Simulation summary

formula  symmetry  system  functional  calculated band gap with SOC [eV]  calculated bandgap bowing coefficient b [eV]
CuAl0.375In0.625S2  I-42d  random alloy  HSE06  1.73  0.81